First-principles data

Calculations on a surface Ta atom (bonded to 4 N, and to O of the adsorbate; 0.1 Å below the adsorbate-free surface's top heavy atom) beside adsorbed atomic O on bare cubic TaN(100), distorted (coverage 0.65 per nm²) with r²SCAN+rVV10 (remark: the thin slab distorts; the surface is metastable, as it has a lower form; a lower magnetic state wasn't used; a bond of the surface opens) yield a shortest bond length Ta-N of 1.96 Å, a longest bond length Ta-N of 2.74 Å and a bond length Ta-O (to the adsorbate) of 1.94 Å.